We ran r²SCAN+rVV10 on BaTiF6 in R-3m and found that its density is 4.43 g cm⁻³, its ΔE vs. competing phases is -99 meV per atom and its E<sub>coh</sub> per atom is 5.57 eV per atom.
We ran r²SCAN+rVV10 on Zr<sub>6</sub>PbTe in Pm-3 and found that its density is 8.23 g cm⁻³, its ΔE vs. competing phases is 89 meV per atom, its E<sub>coh</sub> per atom is 5.50 eV per atom and its electronic DOS g(E<sub>F</sub>) is 1.20 per eV per atom.
We ran Boltzmann equation in r²SCAN+rVV10 on Zn2InPSe2 in Imm2 (temperature: 300) and found that its mean phonon thermal conductivity κ<sub>ph</sub> at 300 K calculated using r2SCAN with van der Waals corrections is 12.0 W/m·K, its minimum over directions of the lattice thermal conductivity κ<sub>l</sub> at 300 K from r2SCAN Boltzmann transport is 8.33 W/m·K, its κ<sub>L</sub>,max/κ<sub>L</sub>,min at 300 K (r2SCAN, BTE) is 1.75, its mean ratio of phonon line width to phonon frequency at 300 K (DFT-BTE, r2SCAN) is 0.94 % and its coherence fraction κ<sub>C</sub>/(κ<sub>P</sub> + κ<sub>C</sub>) at 300 K from r2SCAN BTE calculations is 0.62 %.
When the (11-20) face of moissanite-6H (silicon carbide) is calculated with r2SCAN, the specific surface energy is 3.1 J/m^2. Experimentally, SiC (phase not stated) has a mean surface energy of 2.8 J/m² (ceramic).
We ran r²SCAN+U on CuBe<sub>2</sub>AlO<sub>4</sub> in P-3m1 (temperature: 300, grain: 20) and found that its lattice thermal conductivity along the c axis at 300 K (BTE, r2SCAN+U) is 54.82 W/m·K.
We ran r2SCAN on InAlP<sub>2</sub> in P-4m2 and found that its electronic dielectric permittivity ε<sub>el</sub> (r2SCAN meta-GGA) is 8.32.
When CaTa<sub>2</sub>NbON<sub>5</sub> in P3<sub>1</sub> is calculated with HSE06, the formation energy is -1.4 eV per atom.
When Ge<sub>2</sub>SiI<sub>6</sub> in R-3 is calculated with HSE06, the calculated electronic band gap is 2.4 eV.
We ran r2SCAN on the (110) face of CsTlZrTe<sub>3</sub> in P2<sub>1</sub>/c and found that its specific surface energy is 0.1 J/m^2.
We ran strained cells' stresses (r²SCAN+U+rVV10) on BaNiO2 in Cmcm (temperature: 600, bands: hse06, carriers: holes, doping: 19) and found that its AMSET input longitudinal modulus is 137 GPa.
We ran r²SCAN+rVV10 on SrPdO3 in Pnma and found that its density is 6.56 g cm⁻³, its ΔE vs. competing phases is 28 meV per atom and its E<sub>coh</sub> per atom is 4.62 eV per atom.
When LiAlSiTe<sub>4</sub> in Pm is calculated with r²SCAN+rVV10, the volume is 30 A^3/atom.